Calculated properties

CAN-AlPO₄ (330 K, 1.7 bar) (xenon as the only adsorbate) was studied in PBE-D4, where its barrier through the crystal equals 0.0997 RT and its log10 of the Henry constant in mmol/(g bar) equals 2.14.